Within r2SCAN + transition-state theory with r2SCAN vibrations, the surface monovacancy on fcc Al(331) (unreconstructed) (remark: this method missed its lab check on pure metals' adatoms) is found to have a log10 D_defect (cm²/s) at 300 °C, ∥ [-110] of -7.7, a log10 of the surface diffusion coefficient for mass transport times layer thickness, δD_s in cm³/s, along [-110] at 100 °C of -21.3, a log10 of the surface diffusion coefficient for mass transport times layer thickness, δD_s in cm³/s, along [-110] at 300 °C of -17.4 and a log10 of the surface diffusion coefficient for mass transport times layer thickness, δD_s in cm³/s, along [-110] at 400 °C of -16.2.

Within PBEsol + transition-state theory with r2SCAN vibrations, Si–vacancy pair on the Ta sublattice in tantalum silicide (TaSi2) (P6_222, hexagonal) (remark: the same calculation in r2SCAN missed its lab check on diffusion in compounds; a lower path may exist) is found to have a log₁₀ of the defect's own diffusivity parallel to c (cm²/s, not multiplied by defect concentration) at 300 °C of -41.4.

Within PBEsol + transition-state theory with r2SCAN vibrations, surface V_Al on RhAl(211) (CsCl prototype, Al/Rh termination) (unreconstructed) (remark: the same calculation in r2SCAN missed its lab check on pure metals' adatoms; this ideal face wouldn't be stable in equilibrium) is found to have a log10 of the defect diffusion coefficient in cm²/s at 300 °C perpendicular to [01-1] of -25.9, a base-10 logarithm of the surface mass-transport coefficient δD in cm³ s⁻¹ across [01-1] at 100 °C, stoichiometric material of -64.3, a base-10 logarithm of the surface mass-transport coefficient δD in cm³ s⁻¹ across [01-1] at 300 °C, stoichiometric material of -44.5 and a base-10 logarithm of the surface mass-transport coefficient δD in cm³ s⁻¹ across [01-1] at 400 °C, stoichiometric material of -39.1.

Within r2SCAN + transition-state theory with r2SCAN vibrations, the Al adatom on the terminating Al layer of P21/m-phase AuAl(001) (lowest-energy termination of the ideal cut, indices refer to the β = 92° cell) (remark: this method missed its lab check on pure metals' adatoms; its lowest form is Al on Au's site plus Au adatom; may include the magnetism of the slab's underside; this ideal face wouldn't be stable in equilibrium) is found to have a log10 D_defect (cm²/s) at 300 °C, ∥ [010] of -5.6.

the Si adatom on Pd/Si-terminated Fe2P-type Pd2Si(11-21) (top atoms shifted to the lowest form found in the cut's own cell) was studied in r2SCAN + transition-state theory with r2SCAN vibrations (remark: this method missed its lab check on pure metals' adatoms; the vibrations may not be converged with the k-points; the crystal distorts easily, so it may depend on the cell; may be far off, as the crystal is nearly unstable; the path runs obliquely to this direction), where its log10 of the defect diffusion coefficient in cm²/s at 300 °C perpendicular to [11-2] equals -7.5, its base-10 logarithm of the surface mass-transport coefficient δD in cm³ s⁻¹ across [11-2] at 100 °C, stoichiometric material equals -29.6, its base-10 logarithm of the surface mass-transport coefficient δD in cm³ s⁻¹ across [11-2] at 300 °C, stoichiometric material equals -22.8 and its base-10 logarithm of the surface mass-transport coefficient δD in cm³ s⁻¹ across [11-2] at 400 °C, stoichiometric material equals -21.1.

Within PBEsol + transition-state theory with r2SCAN vibrations, the Si vacancy on Si-terminated MnP-type IrSi(011) (ideal cut, lowest-energy termination) (remark: the same calculation in r2SCAN missed its lab check on pure metals' adatoms; the perfect crystal would probably distort at 0 K; a lower path may exist; the crystal distorts easily, so it may depend on the cell) is found to have a log10 D_defect (cm²/s) at 300 °C, ∥ [100] of -24.2.

Within r2SCAN + transition-state theory with r2SCAN vibrations, the Si adatom on TiSi2(010) (C49 phase, Si-terminated) (without reconstruction, thermodynamically most stable termination) (remark: this method missed its lab check on pure metals' adatoms; this ideal face wouldn't be stable in equilibrium) is found to have a log10 of the defect diffusion coefficient in cm²/s at 300 °C perpendicular to [100] of -10.1.

Within PBEsol + transition-state theory with r2SCAN vibrations, the Zr adatom on Al/Zr-terminated CrB-type ZrAl(001) (ideal cut) (remark: the same calculation in r2SCAN missed its lab check on pure metals' adatoms; its lowest form is Zr on Al's site plus Al adatom; a lower path may exist; this ideal face wouldn't be stable in equilibrium) is found to have a log10 of the defect diffusion coefficient in cm²/s at 300 °C perpendicular to [100] of -19.1.

Within RPBE + transition-state theory with r2SCAN vibrations, the Nb adatom on Al/Nb-terminated D022 Al3Nb(112) (unreconstructed) (remark: the same calculation in r2SCAN missed its lab check on pure metals' adatoms; its lowest form is Nb on Al's site plus Al adatom; a lower path may exist; uses lower magnetic states in which it wasn't relaxed) is found to have a log10 of the defect diffusion coefficient in cm²/s at 300 °C perpendicular to [11-1] of -15.4, a base-10 logarithm of the surface mass-transport coefficient δD in cm³ s⁻¹ across [11-1] at 100 °C, stoichiometric material of -55.7, a base-10 logarithm of the surface mass-transport coefficient δD in cm³ s⁻¹ across [11-1] at 300 °C, stoichiometric material of -39.6 and a base-10 logarithm of the surface mass-transport coefficient δD in cm³ s⁻¹ across [11-1] at 400 °C, stoichiometric material of -35.2.

Within r2SCAN + transition-state theory with r2SCAN vibrations, the Si vacancy on Ni/Si-terminated δ-Ni2Si(001) (without reconstruction, thermodynamically most stable termination) (remark: this method missed its lab check on pure metals' adatoms; its lowest form is Si vacancy plus Ni vacancy plus Ni adatom; a lower form of the defect may exist; may not be converged with the cell's size; this ideal face wouldn't be stable in equilibrium) is found to have a log10 D_defect (cm²/s) at 300 °C, ∥ [010] of -9.5.

Within PBEsol + transition-state theory with r2SCAN vibrations, Nb–vacancy pair on the Si sublattice in niobium silicide (NbSi2) (P6_222, hexagonal) (remark: the same calculation in r2SCAN missed its lab check on diffusion in compounds) is found to have a log₁₀ of the defect's own diffusivity parallel to c (cm²/s, not multiplied by defect concentration) at 300 °C of -16.9.

Within RPBE + transition-state theory with r2SCAN vibrations, an isolated Rh adatom on B20-phase RhSi(100) with mixed Rh/Si termination (without reconstruction, thermodynamically most stable termination) (remark: the same calculation in r2SCAN missed its lab check on pure metals' adatoms; a lower path may exist) is found to have a log10 defect diff. coeff. (cm²/s) at 300 °C (faster of two orthogonal in-plane axes) of -9.2, a log₁₀ of the surface diffusion parameter δD_s (cm³/s) for mass transport on a stoichiometric crystal at 100 °C, along the higher-diffusivity of two orthogonal in-plane axes of -35.8, a log₁₀ of the surface diffusion parameter δD_s (cm³/s) for mass transport on a stoichiometric crystal at 300 °C, along the higher-diffusivity of two orthogonal in-plane axes of -26.5 and a log₁₀ of the surface diffusion parameter δD_s (cm³/s) for mass transport on a stoichiometric crystal at 400 °C, along the higher-diffusivity of two orthogonal in-plane axes of -24.0.

Within PBEsol + transition-state theory with r2SCAN vibrations, an Al_i center in intermetallic CuAl2 (I4/mcm, tetragonal) (remark: the same calculation in r2SCAN missed its lab check on diffusion in compounds; its lowest form is Al on Cu's site plus Cu interstitial) is found to have a log₁₀ of the defect's own diffusivity parallel to c (cm²/s, not multiplied by defect concentration) at 300 °C of -10.6.

Within r2SCAN + transition-state theory with r2SCAN vibrations, a vacancy on the Al sublattice at the Ca-terminated (111) facet of Al2Ca (C15) (surface atoms displaced to the lowest-energy structure found in the as-cut cell) (remark: this method missed its lab check on pure metals' adatoms; uses lower magnetic states in which it wasn't relaxed; this form of the face wouldn't be stable in equilibrium) is found to have a log10 of the surface-defect hopping diffusivity in cm²/s at 300 °C of -21.6, a lg(δD) for surface mass transport, δD in cm³/s, T = 100 °C, stoichiometric crystal of -59.4, a lg(δD) for surface mass transport, δD in cm³/s, T = 300 °C, stoichiometric crystal of -40.8 and a lg(δD) for surface mass transport, δD in cm³/s, T = 400 °C, stoichiometric crystal of -35.7.

Within r2SCAN + transition-state theory with r2SCAN vibrations, Al on W's site paired with one W vacancy in Al5W (P6322) (remark: this method missed its lab check on diffusion in compounds; its lowest form is Al vacancy plus 2 × Al on W's site; uses lower magnetic states in which it wasn't relaxed) is found to have a log₁₀ of the defect's own diffusivity parallel to c (cm²/s, not multiplied by defect concentration) at 300 °C of -41.5.

Rh divacancy in Rh (Fm-3m) was studied in r2SCAN + transition-state theory with r2SCAN vibrations (remark: this method missed its lab check on diffusion in compounds, but not in pure metals), where its log₁₀ of the defect's own diffusivity (cm²/s, not multiplied by defect concentration) at 300 °C equals -11.1.

Within PBEsol + transition-state theory with r2SCAN vibrations, the Si adatom on Ca-terminated CrB-type CaSi(010) (ideal cut, lowest-energy termination) (remark: the same calculation in r2SCAN missed its lab check on pure metals' adatoms) is found to have a log10 of the defect diffusion coefficient in cm²/s at 300 °C perpendicular to [001] of -14.3, a base-10 logarithm of the surface mass-transport coefficient δD in cm³ s⁻¹ across [001] at 100 °C, stoichiometric material of -35.3, a base-10 logarithm of the surface mass-transport coefficient δD in cm³ s⁻¹ across [001] at 300 °C, stoichiometric material of -26.1 and a base-10 logarithm of the surface mass-transport coefficient δD in cm³ s⁻¹ across [001] at 400 °C, stoichiometric material of -23.6.

Within RPBE + transition-state theory with r2SCAN vibrations, a v_Al center in intermetallic Al3Ti (I4/mmm, tetragonal) (tetragonal D0_22-ordered, space group I4/mmm (No. 139)) (remark: the same calculation in r2SCAN missed its lab check on diffusion in compounds) is found to have a base-10 logarithm of the point-defect diffusivity (cm²/s) at 300 °C for migration within the basal plane of -8.7.

Interstitial Pd in PdSi (Pnma) was studied in RPBE + transition-state theory with r2SCAN vibrations (remark: the same calculation in r2SCAN missed its lab check on diffusion in compounds), where its log₁₀ of the defect's own diffusivity parallel to a (cm²/s, not multiplied by defect concentration) at 300 °C equals -13.9.

the Y adatom on Y-terminated CrB-type YSi(010) (ideal cut, lowest-energy termination) was studied in r2SCAN + transition-state theory with r2SCAN vibrations (remark: this method missed its lab check on pure metals' adatoms; uses lower magnetic states in which it wasn't relaxed; this ideal face wouldn't be stable in equilibrium), where its log10 of the defect diffusion coefficient in cm²/s at 300 °C perpendicular to [001] equals -13.2, its base-10 logarithm of the surface mass-transport coefficient δD in cm³ s⁻¹ across [001] at 100 °C, stoichiometric material equals -59.3, its base-10 logarithm of the surface mass-transport coefficient δD in cm³ s⁻¹ across [001] at 300 °C, stoichiometric material equals -41.7 and its base-10 logarithm of the surface mass-transport coefficient δD in cm³ s⁻¹ across [001] at 400 °C, stoichiometric material equals -36.8.

the Ni adatom on Ni/Si-terminated fluorite NiSi2(110) (unreconstructed) was studied in PBEsol + transition-state theory with r2SCAN vibrations (remark: the same calculation in r2SCAN missed its lab check on pure metals' adatoms; a lower path may exist; this ideal face wouldn't be stable in equilibrium), where its log10 of the defect diffusion coefficient in cm²/s at 300 °C perpendicular to [-110] equals -16.4.

Within RPBE + transition-state theory with r2SCAN vibrations, Si–vacancy pair on the Hf sublattice in hafnium silicide (HfSi) (Pnma, orthorhombic) (remark: the same calculation in r2SCAN missed its lab check on diffusion in compounds; a lower path may exist) is found to have a log₁₀ of the defect's own diffusivity parallel to a (cm²/s, not multiplied by defect concentration) at 300 °C of -32.6.

the Al adatom on Al/Au-terminated fluorite AuAl2(110) (ideal cut) was studied in r2SCAN + transition-state theory with r2SCAN vibrations (remark: this method missed its lab check on pure metals' adatoms; this ideal face wouldn't be stable in equilibrium), where its log10 D_defect (cm²/s) at 300 °C, ∥ [-110] equals -7.0.

the Al adatom on Al/Cu-terminated C2/m CuAl(20-1) (ideal cut, cell with β = 125°) was studied in r2SCAN + transition-state theory with r2SCAN vibrations (remark: this method missed its lab check on pure metals' adatoms; another, rearranged cut of this plane is lower; this ideal face wouldn't be stable in equilibrium), where its log10 D_defect (cm²/s) at 300 °C, ∥ [0-10] equals -8.7.